Within DFT-LDA, KZrTe2 in R3m is found to have a volume of 28.9 Å³ per atom.
BeHg$_{2}$Te$_{4}$Zn in P$\bar{4}$m2 was studied in HSE06 hybrid DFT, where its calculated smallest direct gap equals 1.180 eV, its shear modulus (Hill average) equals 21.48 GPa, its Young's modulus (Hill average) equals 55.89 GPa, its elastic constant C11 equals 78.22 GPa, its elastic constant C12 equals 22.98 GPa and its elastic constant C13 equals 37.73 GPa.
Within HSE06+D3(BJ), C$_{6}$H$_{4}$N$_{2}$Se in P2$_{1}$/c (at p = 3 GPa) (remark: without LO-TO splitting) is found to have a highest zone-center phonon frequency of 3261 cm⁻¹.
MnPdS$_{3}$Se in Cm was studied in r2SCAN+rVV10, where its largest spin moment on one atom equals 3.110 μB.